Calculated properties

With DFT (PBE), we obtain for a sheet of ZrSSe a mean distance to the nearest neighbour of 2.616 Å, a height between the outermost atoms of 3.030 Å, a lattice constant a of 3.741 Å and a mean distance from the Zr site to its 6 nearest neighbours of 2.640 Å.

With DFT (PBE), we obtain for MgZnSn2O6 in R3 (on the lattice of CdZnSn2O6) a mean distance to the nearest neighbour of 2.072 Å and a mean distance from the Mg site to its 6 nearest neighbours of 2.222 Å.

With DFT (PBEsol), we obtain for Ta2NbC3 in Amm2 (on the lattice of Ta2NbN3) a mean distance to the nearest neighbour of 2.213 Å and a mean distance from the C site to its 6 nearest neighbours of 2.216 Å.

With DFT (PBEsol), we obtain for the lanthanum yttrium aluminum oxide La$_{2}$YAl$_{3}$O$_{9}$ in Cmmm (+2.4% biaxial (001) strain at constant perpendicular cell length) a mean distance to the nearest neighbour of 2.048 Å, a shortest distance from Al to its first shell of neighbours of 1.870 Å and a longest distance from Al to its first shell of neighbours of 1.933 Å.

Calculations on the hafnium zirconium oxide HfZrO$_{4}$ in Pmmn (uniaxial [100] strain of +1%, laterally clamped) with DFT (PBE) yield a mean distance to the nearest neighbour of 2.074 Å, a shortest distance from Hf to its first shell of neighbours of 2.067 Å and a longest distance from Hf to its first shell of neighbours of 2.076 Å.

With DFT-LDA, we obtain for Al$_{2}$AsSb in R3m (sheared by +3% between the [1$\bar{1}$00] and [0001] axes) a mean distance to the nearest neighbour of 2.500 Å, a shortest distance from Al to its first shell of neighbours of 2.450 Å and a longest distance from Al to its first shell of neighbours of 2.646 Å.

With DFT (PBEsol), we obtain for a sheet of MoTaSeTe$_{3}$ a mean distance to the nearest neighbour of 2.627 Å, a height between the outermost atoms of 3.712 Å, a lattice constant a of 3.502 Å, a lattice constant b of 6.065 Å and a mean distance from the Ta site to its 6 nearest neighbours of 2.705 Å.

Calculations on one-dimensional long-period superstructure Cu$_{3}$Pd in P4/mmm (sheared by +1.8% between the [001] and [100] axes) with DFT (PBEsol) yield a mean distance to the nearest neighbour of 2.557 Å, a shortest distance from Cu to its first shell of neighbours of 2.551 Å and a longest distance from Cu to its first shell of neighbours of 2.611 Å.

With DFT (PBE), we obtain for the calcium zinc silicide Ca$_{2}$Zn$_{3}$Si in R$\bar{3}$m (at the lattice parameters of Ca$_{2}$Hg$_{3}$Si) a mean distance to the nearest neighbour of 3.121 Å and a mean distance from the Zn site to its 6 nearest neighbours of 2.957 Å.

With DFT (PBEsol), we obtain for normal spinel Al$_{2}$NiO$_{4}$ (uniaxial [110] strain of +1.5%, laterally clamped) a mean distance to the nearest neighbour of 1.923 Å, a shortest distance from O to its first shell of neighbours of 1.917 Å and a longest distance from O to its first shell of neighbours of 1.956 Å.

With DFT (PBEsol), we obtain for Ga$_{5}$As$_{3}$Sb$_{2}$ in R3m (+3.6% biaxial (11$\bar{2}$0) strain at constant perpendicular cell length) a mean distance to the nearest neighbour of 2.557 Å, a shortest distance from As to its first shell of neighbours of 2.509 Å and a longest distance from As to its first shell of neighbours of 2.592 Å.

Calculations on a sheet of AsSbSTe$_{2}$ (+1% equibiaxial in-plane strain) with DFT (PBE) yield a mean distance to the nearest neighbour of 2.875 Å, a height between the outermost atoms of 6.605 Å, a shortest distance from Sb to its first shell of neighbours of 2.911 Å and a longest distance from Sb to its first shell of neighbours of 2.975 Å.

With DFT (PBE), we obtain for SnSi3O8 in P2/m (on the lattice of GeSi3O8) a mean distance to the nearest neighbour of 1.784 Å and a mean distance from the Sn site to its 6 nearest neighbours of 1.991 Å.

With r2SCAN meta-GGA, we obtain for Hf$_{2}$CN in Pm (sheared by +2.4% between the [001] and [100] axes) a mean distance to the nearest neighbour of 2.254 Å, a shortest distance from C to its first shell of neighbours of 2.237 Å and a longest distance from C to its first shell of neighbours of 2.342 Å.

With DFT (PBEsol), we obtain for the niobium selenide Nb$_{2}$Se$_{5}$ in C2/m (at the lattice parameters of Nb$_{2}$S$_{5}$) a mean distance to the nearest neighbour of 2.391 Å and a mean distance from the Se site to its first shell of neighbours of 2.476 Å.

With DFT (PBE), we obtain for CaCu5-type Co$_{5}$La (+2% biaxial (0001) strain at constant perpendicular cell length) a mean distance to the nearest neighbour of 2.555 Å, a shortest distance from Co to its first shell of neighbours of 2.472 Å and a longest distance from Co to its first shell of neighbours of 2.568 Å.

With DFT (PBE), we obtain for the scandium indium aluminum nitride Sc$_{3}$InAlN$_{5}$ in R3m (uniaxial [1$\bar{1}$00] strain of +2%, laterally clamped) a mean distance to the nearest neighbour of 2.226 Å, a shortest distance from Sc to its first shell of neighbours of 2.240 Å and a longest distance from Sc to its first shell of neighbours of 2.287 Å.

With PBE+D3(BJ), we obtain for AlBP2 in P-6m2 (on the lattice of AlBAs2) a mean distance to the nearest neighbour of 2.147 Å and a mean distance from the P site to its 3 nearest neighbours of 2.175 Å.

With DFT (PBEsol), we obtain for a sheet of tantalum nickel selenide Ta$_{2}$NiSe$_{5}$ a mean distance to the nearest neighbour of 2.449 Å, a height between the outermost atoms of 4.334 Å, a lattice constant a of 3.431 Å, a lattice constant b of 15.50 Å and a mean distance from the Se site to its first shell of neighbours of 2.524 Å.

With DFT (PBEsol), we obtain for the Mn-Pt compound MnPt$_{3}$ in Pm$\bar{3}$m (at the lattice parameters of MnCo$_{3}$) a mean distance to the nearest neighbour of 2.431 Å and a mean distance from the Pt site to its 12 nearest neighbours of 2.431 Å.

Calculations on the calcium gallium hydride CaGa$_{2}$H$_{2}$ in P$\bar{3}$m1 (at the lattice parameters of BaGa$_{2}$H$_{2}$) with r2SCAN meta-GGA (remark: doubtful) yield a mean distance to the nearest neighbour of 1.899 Å.

With DFT (PBEsol), we obtain for ZnCd$_{3}$S$_{3}$Se in R3m (+2.4% biaxial (10$\bar{1}$0) strain at constant perpendicular cell length) a mean distance to the nearest neighbour of 2.462 Å, a shortest distance from Se to its first shell of neighbours of 2.498 Å and a longest distance from Se to its first shell of neighbours of 2.644 Å.

With DFT (PBE), we obtain for AgZrS2 in R3m (on the lattice of LiZrS2) a mean distance to the nearest neighbour of 2.595 Å and a mean distance from the Ag site to its 6 nearest neighbours of 2.711 Å.

With DFT (PBEsol), we obtain for TlCl in Pm-3m (on the lattice of TlBr) a mean distance to the nearest neighbour of 3.385 Å and a mean distance from the Cl site to its 8 nearest neighbours of 3.385 Å.

With r2SCAN meta-GGA, we obtain for the cesium lead selenide Cs$_{2}$PbSe$_{3}$ in C2/m (at the lattice parameters of Cs$_{2}$SnSe$_{3}$) a mean distance to the nearest neighbour of 2.925 Å and a mean distance from the Pb site to its 4 nearest neighbours of 2.637 Å.

With DFT (PBEsol), we obtain for β-K2SO4-type Ba$_{2}$SiO$_{4}$ (+1.5% biaxial (010) strain at constant perpendicular cell length) a mean distance to the nearest neighbour of 1.935 Å, a shortest distance from Ba to its first shell of neighbours of 2.622 Å and a longest distance from Ba to its first shell of neighbours of 2.881 Å.

With DFT (PBE), we obtain for the Ag-Cu-Au-Sn compound AgCuAu$_{2}$Sn$_{2}$ in Immm (uniaxial [001] strain of +1.5%, laterally clamped) a mean distance to the nearest neighbour of 2.799 Å, a shortest distance from Sn to its first shell of neighbours of 2.812 Å and a longest distance from Sn to its first shell of neighbours of 3.134 Å.

With DFT (PBEsol), we obtain for TiGe2TaO6 in P4/mmm (on the lattice of AlGe2TaO6) a mean distance to the nearest neighbour of 2.022 Å and a mean distance from the Ti site to its 6 nearest neighbours of 1.912 Å.

With DFT (PBE), we obtain for the lutetium yttrium titanium oxide LuYTi₂O₆ in P4/mmm (on the lattice of LuYAl2O6) a mean distance to the nearest neighbour of 1.996 Å and a mean distance from the Ti site to its 6 nearest neighbours of 1.845 Å.

Calculations on the scandium niobium germanide ScNbGe$_{2}$ in Pmn2$_{1}$ (+1.5% biaxial (100) strain at constant perpendicular cell length) with DFT (PBE) yield a mean distance to the nearest neighbour of 2.667 Å, a shortest distance from Sc to its first shell of neighbours of 2.725 Å and a longest distance from Sc to its first shell of neighbours of 3.135 Å.

Calculations on γ-TiAl in P4/mmm (+2% uniaxial strain along [100], other dimensions held) with DFT (PBEsol) yield a mean distance to the nearest neighbour of 2.796 Å, a shortest distance from Al to its first shell of neighbours of 2.796 Å and a longest distance from Al to its first shell of neighbours of 2.852 Å.

Calculations on GeBiSbTe₄ in R3m (+3% shear strain between [1-100] and [11-20]) with rev-vdW-DF2 yield a mean distance to the nearest neighbour of 2.994 Å, a shortest distance from Sb to its first shell of neighbours of 3.018 Å and a longest distance from Sb to its first shell of neighbours of 3.175 Å.